Relaxed structures from a DFT study of interstitial C near the interface of nitrided SiO2 on the polar faces of 4H-SiC

They can include metastable forms and reference structures, such as a clean host or a free molecule. Learned potentials proposed many of the starting structures, and made any amorphous part.

A periodic cell (C84H3N13O62Si122, charge -1, net moment 1 μB), relaxed in r2SCAN:
284
Lattice="11.0972 0 0 -0.4268 11.089 0 -0.4669 -0.38 26.8402" pbc="T T T"
C 7.995 0.677 0.597
C 2.046 2.055 0.737
C 3.297 7.282 0.704
C 0.216 7.934 0.695
C 10.139 2.926 0.806
C 6.35 6.511 0.767
N 5.013 1.369 0.932
C 1.223 5.047 0.875
N 8.382 8.776 0.921
N 5.413 9.557 0.886
N 10.563 10.966 0.939
N 7.109 3.601 0.977
N 4.206 4.276 0.986
N 9.258 5.819 1.022
N 2.46 10.242 0.955
Si 9.714 1.118 1.309
Si 6.715 1.871 1.329
Si 5.039 7.851 1.289
Si 2.001 8.544 1.335
Si 10.057 9.283 1.294
Si 7.118 10.024 1.271
Si 1.585 0.318 1.374
Si 3.776 2.578 1.375
Si 0.769 3.32 1.433
Si 8.787 4.122 1.428
Si 5.859 4.764 1.44
Si 2.954 5.506 1.429
Si 8.059 7.074 1.417
Si 4.153 10.753 1.366
Si -0.151 6.241 1.474
C 9.698 1.127 3.233
C 5.003 7.765 3.211
C 2.002 8.49 3.238
C 10.136 9.229 3.221
C 7.136 10.014 3.212
C 1.592 0.373 3.267
C 6.717 1.854 3.25
C 3.726 2.586 3.274
C 0.756 3.326 3.304
C 8.841 4.079 3.306
C 5.866 4.821 3.311
C 2.891 5.556 3.302
C -0.11 6.278 3.329
C 7.988 7.047 3.295
C 4.153 10.728 3.261
Si 6.29 0.137 3.881
Si 3.3 0.863 3.899
Si 0.307 1.596 3.892
Si 8.415 2.342 3.891
Si 5.442 3.08 3.903
Si 2.463 3.821 3.917
Si 10.555 4.551 3.926
Si 7.568 5.318 3.925
Si 4.594 6.055 3.908
Si 1.6 6.779 3.911
Si 9.699 7.532 3.911
Si 6.709 8.291 3.871
Si 3.72 9.001 3.867
Si 0.73 9.732 3.878
Si 8.846 10.48 3.852
C 6.285 0.133 5.791
C 3.301 0.868 5.798
C 0.311 1.602 5.79
C 8.421 2.345 5.793
C 5.441 3.089 5.799
C 2.457 3.829 5.806
C 10.557 4.562 5.811
C 7.566 5.317 5.812
C 4.588 6.057 5.801
C 1.597 6.785 5.806
C 9.697 7.53 5.803
C 6.703 8.274 5.784
C 3.72 8.998 5.782
C 0.737 9.73 5.782
C 8.846 10.473 5.766
Si 1.591 0.365 6.401
Si 9.699 1.104 6.396
Si 6.716 1.855 6.418
Si 3.737 2.596 6.414
Si 0.745 3.329 6.411
Si 8.841 4.077 6.409
Si 5.86 4.818 6.424
Si 2.885 5.558 6.418
Si -0.119 6.297 6.413
Si 7.987 7.043 6.421
Si 5.003 7.778 6.421
Si 2.017 8.508 6.423
Si 10.126 9.252 6.413
Si 7.137 9.993 6.407
Si 4.152 10.724 6.415
C 1.593 0.361 8.287
C 9.698 1.101 8.28
C 6.714 1.859 8.313
C 3.741 2.6 8.298
C 0.745 3.334 8.297
C 8.836 4.086 8.287
C 5.856 4.819 8.318
C 2.886 5.559 8.302
C -0.124 6.305 8.294
C 7.989 7.041 8.319
C 5 7.774 8.318
C 2.014 8.507 8.328
C 10.128 9.256 8.312
C 7.135 9.991 8.308
C 4.148 10.723 8.317
Si -0.108 -0.109 8.936
Si 7.994 0.626 8.936
Si 5.005 1.363 8.942
Si 2.042 2.076 8.893
Si 10.102 2.835 8.87
Si 7.139 3.59 8.938
Si 1.172 5.092 8.896
Si 9.276 5.803 8.936
Si 6.28 6.544 8.949
Si 8.42 8.769 8.942
Si 5.428 9.492 8.95
Si 4.152 4.324 8.953
Si 3.296 7.276 8.962
Si 0.3 8.018 8.954
Si 2.438 10.232 8.957
C 10.094 2.836 10.722
C -0.101 -0.098 10.843
C 7.995 0.633 10.836
C 4.998 1.365 10.84
C 2.051 2.068 10.757
C 7.145 3.597 10.836
C 1.173 5.106 10.761
C 9.28 5.802 10.841
C 6.282 6.544 10.849
C 8.422 8.778 10.839
C 4.153 4.328 10.866
C 3.286 7.27 10.873
C 0.288 8.016 10.867
C 5.42 9.483 10.854
C 2.43 10.228 10.873
Si 0.739 3.334 11.161
Si 9.717 1.143 11.437
Si 6.706 1.872 11.444
Si 8.873 4.065 11.441
Si 7.997 7.048 11.444
Si 1.596 0.394 11.507
Si 3.711 2.599 11.47
Si 5.872 4.822 11.487
Si 2.851 5.541 11.501
Si -0.113 6.277 11.497
Si 4.992 7.751 11.503
Si 1.991 8.495 11.497
Si 10.126 9.28 11.479
Si 7.126 9.999 11.459
Si 4.146 10.725 11.468
C 0.741 3.331 12.886
C 9.733 1.173 13.334
C 6.689 1.885 13.313
C 8.005 7.06 13.31
C 7.116 10.01 13.346
C 3.695 2.612 13.382
C 8.908 4.054 13.359
C 5.91 4.833 13.404
C 2.83 5.505 13.443
C 4.973 7.724 13.43
C 1.972 8.488 13.385
C 10.12 9.314 13.389
C 4.142 10.712 13.36
C 1.597 0.418 13.501
C -0.121 6.255 13.457
Si 0.363 1.84 13.908
Si 8.413 2.362 13.918
Si 2.219 3.737 13.904
Si -0.369 4.385 13.912
Si 7.669 5.333 13.933
Si 3.688 8.985 13.944
Si 8.813 10.555 13.942
Si 6.26 0.161 13.95
Si 3.34 0.888 14.015
Si 5.429 3.128 14.001
Si 9.683 7.588 13.968
Si 6.706 8.266 13.981
Si 4.558 5.963 14.071
Si 1.573 6.737 14.101
Si 0.721 9.748 14.081
C 0.737 3.301 15.209
O 7.962 5.456 15.547
H 6.72 8.262 15.463
O 3.644 0.966 15.639
O 8.4 2.201 15.554
O 3.486 8.951 15.569
O 8.569 10.742 15.576
N 6.309 0.413 15.693
O 4.556 5.677 15.712
N 9.509 7.791 15.679
N 5.382 3.103 15.764
N 0.733 9.444 15.83
N 1.636 6.809 15.882
Si 7.937 0.763 16.178
Si 5.062 1.463 16.305
H 0.719 3.274 16.298
Si 2.13 8.457 16.314
Si 8.988 6.335 16.441
O 10.358 5.461 16.719
Si -0.628 8.798 16.719
Si 5.016 4.492 16.752
Si 0.611 6.274 17.199
O 7.956 0.891 17.746
O 6.131 5.172 17.727
O 8.207 6.797 17.746
O 0.029 7.704 17.735
O 3.919 3.927 17.848
O 2.578 8.464 17.843
O 4.893 1.513 17.917
O 9.755 9.701 17.854
Si 6.842 6.4 18.506
O 1.155 5.68 18.628
O 5.884 7.706 18.583
O 0.23 0.673 18.846
Si 3.97 2.575 18.764
O 2.475 1.991 18.934
Si 7.576 0.397 19.227
O 5.962 10.376 19.195
Si 9.964 10.491 19.254
Si 2.45 8.889 19.386
O 2.037 10.449 19.404
Si 1.673 0.767 19.589
Si 5.516 8.873 19.658
O 8.928 -0.259 19.777
O 7.312 1.759 20.036
O 7.389 5.965 19.953
Si 0.664 6.407 20.043
O 3.94 8.802 20
O 10.12 6.282 20.099
O 1.416 7.864 20.111
O 4.564 2.758 20.241
O 8.859 3.933 20.6
O -0.426 9.865 20.607
Si 8.776 5.558 20.692
O 6.333 8.507 20.986
O 1.369 0.925 21.181
Si 7.894 2.76 21.186
O 1.158 5.665 21.399
Si 5.142 2.604 21.747
O 6.54 3.426 21.808
Si 0.145 10.753 21.882
O 5.492 1.082 22.18
O 8.591 5.99 22.227
O 7.595 10.48 22.177
O 8.726 1.93 22.269
Si 6.646 9.21 22.398
O 10.473 0.134 22.822
O 4.024 3.124 22.775
O 1.248 9.984 22.799
Si 8.887 0.488 23.05
Si 1.289 5.762 23.008
O 5.267 9.718 23.07
O 7.351 8.101 23.29
O 2.351 6.897 23.447
Si 5.357 0.149 23.508
O 1.85 4.348 23.524
Si 7.737 6.562 23.457
O 6.39 5.685 23.668
O -0.095 6.091 23.756
O 3.795 0.193 23.886
Si 3.207 3.664 24.047
Si 2.067 10.375 24.151
O 6.312 0.61 24.739
O 4.595 7.326 24.697
O 4.194 4.702 24.796
Si 5.304 5.872 24.837
O 8.626 6.526 24.787
Si 2.994 7.519 24.788
O 2.555 9.046 24.908
O 1.567 0.148 25.145
O 2.695 2.543 25.092
Si 10.105 6.024 25.105
O 9.324 9.427 25.098
O 0.012 2.189 25.225
C 8.391 10.147 25.213
Si 7.879 0.596 25.332
O 8.356 2.227 25.307
O 9.94 4.443 25.469
Si 1.47 1.661 25.703
Si 9.751 2.868 25.818
O 2.536 6.704 26.125
O -0.283 7.085 26.142
O 6.14 5.872 26.214
H 0.789 4.674 26.624

A periodic cell (C84H3N13O62Si122), relaxed in r2SCAN:
284
Lattice="11.0972 0 0 -0.4268 11.089 0 -0.4669 -0.38 26.8402" pbc="T T T"
C 8.041 0.668 0.487
C 2.051 2.053 0.734
C 3.307 7.282 0.695
C 0.228 7.932 0.696
C 10.152 2.93 0.805
C 6.356 6.506 0.76
N 5.029 1.365 0.91
C 1.236 5.047 0.871
N 8.395 8.763 0.897
N 5.429 9.554 0.863
N 2.473 10.237 0.944
N 10.579 10.964 0.913
N 7.121 3.6 0.959
N 4.216 4.274 0.974
N 9.271 5.812 1.009
Si 7.133 9.995 1.24
Si 9.752 1.12 1.3
Si 6.719 1.883 1.304
Si 5.047 7.845 1.285
Si 2.016 8.54 1.337
Si 10.066 9.278 1.296
Si 1.604 0.315 1.374
Si 3.786 2.578 1.367
Si 0.786 3.324 1.438
Si 8.797 4.125 1.434
Si 5.866 4.764 1.436
Si 2.967 5.505 1.426
Si 8.068 7.061 1.409
Si 4.164 10.747 1.358
Si -0.138 6.237 1.474
C 9.704 1.123 3.21
C 6.737 1.842 3.218
C 5.012 7.764 3.201
C 2.011 8.488 3.233
C 10.146 9.229 3.211
C 7.15 10.019 3.179
C 4.164 10.725 3.247
C 1.601 0.369 3.259
C 3.737 2.581 3.261
C 0.766 3.325 3.301
C 8.851 4.078 3.3
C 5.877 4.818 3.301
C 2.903 5.555 3.295
C -0.101 6.277 3.323
C 7.998 7.045 3.282
Si 8.856 10.478 3.844
Si 6.3 0.132 3.869
Si 3.31 0.86 3.895
Si 0.319 1.594 3.887
Si 8.426 2.341 3.884
Si 5.452 3.076 3.891
Si 2.476 3.82 3.915
Si 10.565 4.551 3.928
Si 7.576 5.318 3.924
Si 4.604 6.053 3.906
Si 1.61 6.777 3.911
Si 9.708 7.529 3.908
Si 6.719 8.29 3.858
Si 3.73 8.998 3.865
Si 0.741 9.729 3.878
C 6.293 0.132 5.776
C 3.308 0.867 5.789
C 0.316 1.6 5.78
C 8.428 2.344 5.781
C 5.451 3.085 5.784
C 2.465 3.827 5.799
C 10.564 4.562 5.806
C 7.574 5.318 5.805
C 4.597 6.056 5.794
C 1.604 6.784 5.801
C 9.704 7.531 5.795
C 6.711 8.277 5.769
C 3.727 8.998 5.774
C 0.743 9.729 5.776
C 8.852 10.473 5.753
Si 1.598 0.364 6.399
Si 9.705 1.104 6.393
Si 6.724 1.853 6.414
Si 3.746 2.594 6.411
Si 0.752 3.329 6.41
Si 8.848 4.077 6.407
Si 5.868 4.816 6.42
Si 2.892 5.557 6.417
Si -0.113 6.298 6.413
Si 7.994 7.044 6.418
Si 5.01 7.778 6.417
Si 2.024 8.507 6.423
Si 10.132 9.252 6.412
Si 7.144 9.993 6.403
Si 4.159 10.723 6.411
C 1.597 0.363 8.282
C 9.702 1.102 8.275
C 6.719 1.859 8.306
C 3.746 2.601 8.291
C 0.749 3.334 8.292
C 8.84 4.086 8.282
C 5.86 4.818 8.311
C 2.89 5.56 8.298
C -0.12 6.306 8.291
C 7.993 7.043 8.313
C 5.005 7.775 8.311
C 2.018 8.509 8.323
C 10.131 9.258 8.307
C 7.139 9.992 8.301
C 4.153 10.724 8.311
Si -0.105 -0.107 8.936
Si 7.998 0.627 8.935
Si 5.01 1.364 8.94
Si 2.047 2.078 8.891
Si 10.106 2.836 8.87
Si 7.143 3.59 8.937
Si 1.175 5.094 8.895
Si 9.279 5.803 8.935
Si 6.284 6.545 8.947
Si 8.424 8.771 8.942
Si 5.432 9.493 8.948
Si 4.156 4.325 8.95
Si 3.3 7.278 8.96
Si 0.304 8.02 8.955
Si 2.442 10.233 8.956
C 10.095 2.838 10.721
C -0.101 -0.096 10.843
C 7.997 0.635 10.834
C 5.001 1.367 10.838
C 2.052 2.07 10.754
C 7.146 3.599 10.834
C 1.173 5.109 10.758
C 9.28 5.803 10.84
C 6.283 6.547 10.845
C 8.423 8.781 10.838
C 4.154 4.33 10.861
C 3.287 7.273 10.87
C 0.288 8.02 10.866
C 5.423 9.486 10.851
C 2.432 10.231 10.87
Si 0.74 3.337 11.161
Si 9.717 1.146 11.441
Si 6.707 1.874 11.446
Si 8.873 4.067 11.444
Si 7.998 7.05 11.445
Si 1.597 0.397 11.507
Si 3.712 2.602 11.468
Si 5.873 4.824 11.484
Si 2.851 5.544 11.498
Si -0.113 6.28 11.499
Si 4.993 7.755 11.501
Si 1.991 8.499 11.498
Si 10.126 9.283 11.483
Si 7.128 10.001 11.461
Si 4.148 10.727 11.469
C 0.739 3.334 12.886
C 9.731 1.176 13.341
C 6.689 1.889 13.316
C 8.003 7.064 13.312
C 3.694 2.616 13.378
C 8.906 4.057 13.365
C 5.908 4.837 13.4
C 2.828 5.51 13.44
C 4.971 7.73 13.427
C 1.969 8.493 13.387
C 10.116 9.317 13.394
C 7.115 10.014 13.35
C 4.141 10.715 13.361
C 1.595 0.422 13.501
C -0.124 6.26 13.46
Si 0.363 1.845 13.909
Si 8.412 2.365 13.93
Si 2.218 3.742 13.902
Si -0.37 4.389 13.914
Si 7.665 5.337 13.934
Si 3.684 8.989 13.948
Si 6.259 0.165 13.954
Si 3.337 0.892 14.012
Si 5.428 3.133 13.998
Si 9.679 7.592 13.975
Si 6.702 8.269 13.982
Si 8.81 10.559 13.952
Si 4.556 5.97 14.062
Si 1.571 6.742 14.102
Si 0.716 9.753 14.086
C 0.738 3.307 15.209
H 6.714 8.265 15.463
O 3.639 0.973 15.637
O 8.396 2.199 15.57
O 7.945 5.462 15.552
O 3.478 8.955 15.573
O 8.564 10.743 15.591
N 6.304 0.417 15.701
O 4.551 5.69 15.704
N 9.497 7.797 15.688
N 5.378 3.111 15.762
N 0.72 9.451 15.841
N 1.63 6.817 15.886
Si 7.93 0.762 16.195
Si 5.056 1.471 16.301
H 0.723 3.281 16.298
Si 2.121 8.465 16.322
Si 8.97 6.341 16.447
Si 4.997 4.502 16.74
O 10.342 5.466 16.723
Si -0.64 8.803 16.731
Si 0.6 6.276 17.194
O 6.092 5.183 17.739
O 0.022 7.704 17.742
O 7.934 0.879 17.773
O 3.876 3.934 17.814
O 8.186 6.798 17.756
O 4.876 1.526 17.915
O 2.571 8.485 17.855
O 9.739 9.689 17.887
Si 6.832 6.385 18.527
O 1.147 5.678 18.623
Si 3.93 2.588 18.731
O 5.897 7.704 18.677
O 0.187 0.673 18.874
O 2.443 1.987 18.918
Si 7.558 0.398 19.257
O 5.936 10.384 19.267
Si 9.93 10.485 19.284
Si 2.428 8.893 19.4
O 1.998 10.451 19.441
Si 1.641 0.776 19.592
Si 5.496 8.878 19.726
O 8.463 10.802 19.827
O 7.394 5.886 19.951
Si 0.656 6.397 20.035
O 3.912 8.805 20.037
O 7.345 1.756 20.099
O 10.113 6.243 20.116
O 1.385 7.867 20.116
O 4.523 2.804 20.209
Si 8.77 5.548 20.735
O -0.473 9.896 20.667
O 8.865 3.917 20.79
O 6.287 8.534 21.089
O 1.337 0.967 21.188
Si 7.845 2.752 21.286
O 1.167 5.656 21.388
Si 5.07 2.623 21.712
O 6.47 3.431 21.831
Si 0.545 -0.28 21.901
O 5.413 1.081 22.11
O 8.557 6.112 22.227
O 7.629 10.417 22.366
O 8.552 1.907 22.466
Si 6.592 9.198 22.513
O 3.954 3.112 22.756
O 1.214 10.022 22.806
O 10.467 0.247 22.876
Si 1.275 5.773 22.992
Si 8.884 0.471 23.158
O 5.247 9.787 23.181
O 2.332 6.909 23.438
Si 5.273 0.231 23.482
O 1.807 4.362 23.548
Si 7.701 6.555 23.499
O 7.241 8.093 23.456
O 6.387 5.63 23.68
O -0.116 6.115 23.728
O 3.726 0.254 23.877
Si 3.163 3.658 24.041
O 10.066 8.949 24.179
Si 2.041 10.385 24.154
O 6.201 0.822 24.694
O 4.59 7.3 24.662
O 4.171 4.674 24.791
Si 5.282 5.84 24.832
O 8.623 6.494 24.812
Si 2.994 7.522 24.77
O 2.58 9.061 24.878
O 2.65 2.532 25.08
Si 10.123 6.025 25.096
C 9.45 9.285 25.061
O 1.532 0.119 25.174
O -0.033 2.133 25.226
Si 7.727 0.817 25.32
O 8.325 2.362 25.319
O 10.011 4.451 25.465
Si 1.445 1.645 25.709
Si 9.769 2.903 25.837
O 2.537 6.721 26.116
O -0.272 7.087 26.136
O 6.123 5.861 26.205
H 0.81 4.675 26.621

A periodic cell (C84H3N13O62Si122, charge +1, net moment 1 μB), relaxed in r2SCAN:
284
Lattice="11.0972 0 0 -0.4268 11.089 0 -0.4669 -0.38 26.8402" pbc="T T T"
C 7.916 0.696 0.701
C 2.006 2.057 0.739
C 3.255 7.28 0.714
C 0.172 7.935 0.708
C 10.09 2.919 0.814
C 6.312 6.511 0.766
C 1.178 5.05 0.872
N 8.338 8.786 0.922
N 5.377 9.558 0.899
N 10.507 10.97 0.922
N 4.979 1.375 0.958
N 7.069 3.591 0.984
N 4.164 4.279 0.987
N 9.221 5.816 1.022
N 2.422 10.245 0.96
Si 4.996 7.841 1.308
Si 10.014 9.279 1.331
Si 7.059 9.979 1.342
Si 1.553 0.32 1.39
Si 9.708 1.129 1.385
Si 6.628 1.91 1.447
Si 3.732 2.588 1.399
Si 0.736 3.327 1.446
Si 2.913 5.508 1.445
Si 8.018 7.068 1.431
Si 1.965 8.542 1.353
Si 4.109 10.751 1.398
Si 8.75 4.132 1.459
Si 5.812 4.773 1.452
Si -0.188 6.243 1.492
C 4.971 7.764 3.219
C 1.969 8.49 3.246
C 10.104 9.233 3.235
C 7.102 10.016 3.238
C 1.555 0.373 3.272
C 9.661 1.127 3.26
C 6.679 1.858 3.304
C 3.69 2.587 3.286
C 0.72 3.326 3.308
C 8.809 4.079 3.319
C 5.834 4.822 3.316
C 2.857 5.556 3.308
C -0.142 6.279 3.337
C 7.957 7.049 3.3
C 4.119 10.727 3.277
Si 6.249 0.132 3.924
Si 3.266 0.864 3.92
Si 0.284 1.599 3.919
Si 8.385 2.351 3.931
Si 5.398 3.092 3.94
Si 2.43 3.824 3.936
Si 10.526 4.555 3.947
Si 7.535 5.321 3.945
Si 4.56 6.055 3.925
Si 1.57 6.78 3.929
Si 9.669 7.53 3.93
Si 6.675 8.282 3.897
Si 3.688 8.997 3.889
Si 0.703 9.731 3.899
Si 8.818 10.475 3.887
C 6.261 0.131 5.812
C 3.277 0.867 5.808
C 0.289 1.601 5.801
C 8.399 2.345 5.812
C 5.415 3.091 5.817
C 2.432 3.828 5.814
C 10.535 4.561 5.82
C 7.543 5.317 5.821
C 4.566 6.056 5.809
C 1.574 6.785 5.814
C 9.675 7.53 5.811
C 6.68 8.273 5.795
C 3.697 8.997 5.792
C 0.714 9.73 5.791
C 8.823 10.472 5.782
Si 1.57 0.363 6.422
Si 9.679 1.103 6.42
Si 6.692 1.855 6.443
Si 3.712 2.595 6.435
Si 0.724 3.329 6.431
Si 8.821 4.079 6.43
Si 5.838 4.82 6.445
Si 2.863 5.557 6.434
Si -0.139 6.297 6.43
Si 7.967 7.042 6.44
Si 4.98 7.776 6.439
Si 1.996 8.506 6.442
Si 10.107 9.25 6.434
Si 7.115 9.99 6.432
Si 4.126 10.722 6.438
C 1.58 0.359 8.298
C 9.686 1.099 8.293
C 6.7 1.857 8.325
C 3.726 2.598 8.308
C 0.732 3.331 8.306
C 8.823 4.085 8.296
C 5.843 4.818 8.327
C 2.873 5.557 8.309
C -0.137 6.303 8.302
C 7.977 7.04 8.326
C 4.987 7.773 8.326
C 2.002 8.506 8.336
C 10.116 9.254 8.322
C 7.122 9.988 8.32
C 4.133 10.721 8.329
Si 2.03 2.073 8.908
Si 10.091 2.834 8.884
Si 1.16 5.09 8.907
Si 9.264 5.801 8.947
Si -0.118 -0.111 8.953
Si 7.983 0.624 8.951
Si 4.992 1.361 8.958
Si 7.127 3.589 8.952
Si 4.14 4.322 8.964
Si 6.269 6.543 8.96
Si 3.284 7.274 8.973
Si 0.29 8.016 8.968
Si 8.411 8.767 8.957
Si 5.416 9.49 8.964
Si 2.426 10.229 8.975
C 10.091 2.834 10.73
C 7.993 0.63 10.844
C 2.049 2.062 10.768
C 7.142 3.594 10.842
C 1.168 5.101 10.765
C 9.274 5.799 10.844
C 8.422 8.776 10.849
C -0.102 -0.101 10.855
C 4.995 1.362 10.85
C 4.151 4.323 10.869
C 6.28 6.543 10.851
C 3.285 7.265 10.876
C 0.286 8.012 10.873
C 5.419 9.481 10.862
C 2.429 10.224 10.886
Si 0.737 3.33 11.17
Si 9.717 1.141 11.447
Si 8.87 4.064 11.448
Si 1.597 0.39 11.525
Si 6.705 1.869 11.452
Si 3.709 2.596 11.481
Si 5.87 4.82 11.488
Si 2.85 5.534 11.502
Si -0.118 6.27 11.498
Si 7.996 7.046 11.452
Si 4.993 7.749 11.505
Si 1.991 8.489 11.504
Si 10.13 9.276 11.492
Si 7.127 9.996 11.469
Si 4.147 10.723 11.483
C 0.746 3.323 12.894
C 9.74 1.169 13.339
C 6.696 1.883 13.318
C 8.012 7.058 13.316
C 3.701 2.609 13.391
C 8.911 4.054 13.363
C 5.916 4.834 13.398
C 2.838 5.496 13.436
C -0.123 6.245 13.445
C 4.984 7.721 13.423
C 1.983 8.476 13.389
C 10.137 9.308 13.402
C 7.129 10.005 13.354
C 4.154 10.709 13.375
C 1.61 0.413 13.525
Si 0.37 1.835 13.92
Si 8.423 2.362 13.919
Si 2.224 3.733 13.909
Si -0.365 4.378 13.914
Si 7.672 5.332 13.935
Si 3.702 8.977 13.942
Si 8.83 10.549 13.945
Si 6.279 0.156 13.957
Si 3.356 0.887 14.036
Si 5.439 3.132 13.992
Si 9.693 7.58 13.967
Si 6.713 8.262 13.985
Si 4.565 5.966 14.059
Si 1.57 6.715 14.079
Si 0.745 9.735 14.096
C 0.742 3.301 15.216
H 6.723 8.257 15.467
O 8.426 2.209 15.558
O 7.955 5.458 15.553
O 3.515 8.921 15.568
O 8.603 10.74 15.582
N 6.354 0.412 15.703
O 3.691 0.976 15.66
O 4.577 5.698 15.704
N 9.535 7.775 15.682
N 5.417 3.12 15.753
N 0.787 9.402 15.849
N 1.621 6.749 15.851
Si 7.982 0.767 16.174
Si 5.121 1.479 16.293
H 0.725 3.278 16.305
Si 2.175 8.363 16.291
Si 8.993 6.328 16.439
Si 5.05 4.514 16.728
O 10.348 5.441 16.737
Si -0.586 8.769 16.711
Si 0.616 6.238 17.189
O 6.154 5.19 17.724
O 0.067 7.684 17.745
O 8.046 0.904 17.751
O 3.96 3.954 17.834
O 8.229 6.815 17.752
O 2.712 8.149 17.792
O 9.777 9.699 17.826
O 5.026 1.552 17.915
Si 6.863 6.413 18.496
O 1.145 5.635 18.629
O 5.911 7.726 18.601
O 2.553 1.922 18.7
Si 4.024 2.582 18.695
O 0.268 0.7 18.856
O 2.001 10.294 18.927
Si 7.655 0.42 19.216
Si 2.505 8.784 19.242
O 6.049 10.399 19.216
Si 10.023 10.489 19.201
Si 1.823 0.653 19.321
Si 5.54 8.908 19.639
O 9.017 -0.217 19.817
O 7.399 5.973 19.955
Si 0.682 6.394 20.024
O 3.957 8.903 19.957
O 7.377 1.758 20.076
O 10.13 6.309 20.11
O 1.498 7.825 20.093
O 4.499 2.727 20.228
O -0.312 9.795 20.5
O 8.866 3.966 20.691
Si 8.786 5.603 20.701
O 1.87 0.662 20.956
O 6.327 8.545 21.006
Si 7.847 2.822 21.204
O 1.131 5.661 21.409
Si 0.4 10.721 21.648
Si 5.082 2.624 21.722
O 6.473 3.466 21.779
O -0.378 0.54 22.231
O 5.5 1.12 22.2
O 8.582 6.07 22.23
O 7.691 10.491 22.195
O 8.593 1.987 22.401
Si 6.674 9.229 22.396
Si 9.186 0.526 22.622
O 3.975 3.106 22.773
O 1.161 9.943 22.839
Si 1.246 5.756 23.012
O 5.353 9.789 23.122
O 7.411 8.185 23.337
Si 5.294 0.184 23.492
O 1.814 4.348 23.543
Si 7.729 6.61 23.466
O 2.288 6.906 23.464
O 6.364 5.763 23.653
O 3.738 0.165 23.84
O -0.138 6.048 23.782
Si 3.176 3.669 24.047
Si 2.014 10.354 24.165
C 8.874 10.677 24.272
O 4.546 7.343 24.694
O 6.203 0.661 24.788
O 4.186 4.702 24.772
Si 5.272 5.896 24.831
O 8.597 6.553 24.809
Si 2.943 7.51 24.802
O 2.513 9.045 24.933
O 1.515 0.147 25.138
O 2.663 2.535 25.087
Si 10.059 5.997 25.125
O -0.042 2.143 25.218
O 8.158 10.51 25.235
O 8.375 2.036 25.284
O 9.823 4.397 25.446
Si 1.443 1.662 25.712
Si 7.477 0.765 25.754
Si 9.721 2.834 25.838
O 2.499 6.69 26.135
O -0.341 7.092 26.145
O 6.104 5.884 26.209
H 0.758 4.681 26.62
